First-principles data

Compound, Symmetry, Case, Method, Mean atomic volume [Å³ per atom]
WMo2S2Se2Te2, P3m1, -3% biaxial strain in the (0001) plane, PET-OMat-S+D3(BJ) (machine-learned potential), 19.9